{"formula": "(010) 180° domain wall in orthorhombic Pca21 HfO2", "case": "with the tetragonal pattern reversed and the polar layers in register, which is locally Pbca, strained across the polar axis by 0% along a and -1.5% along b", "xc": "HSE06 on r²SCAN+rVV10 geometries", "remark": "not checked against measurements", "E_DW [mJ/m²]": -38.1}
{"formula": "(010) 180° domain wall in orthorhombic Pca21 Hf0.889Y0.056Nb0.056O2", "case": "with the tetragonal pattern kept and the polar layers in register, one random arrangement of 216 sites", "xc": "PBEsol on r²SCAN+rVV10 geometries", "remark": "not checked against measurements; a lower form on the path isn't counted", "E_DW [mJ/m²]": 330}